First-principles data

| crystal | case | method | remark | ΔE‡ (from the adsorbed state) [eV] | ΔE_TS (vs. separated reactants) [eV] |
|---|---|---|---|---|---|
| bare (111) face of copper | reaction Ru(PhEt)(Et-chd) → RuC8H12* + C8H10* (Ru(PhEt)(Et-chd) = (1-ethyl-1,4-cyclohexadiene)(ethylbenzene)ruthenium), surface cell area 1.48 nm² | r2SCAN+rVV10 | this method missed its lab check on barriers; an approximate top, which may be no true saddle | 0.85 | -0.44 |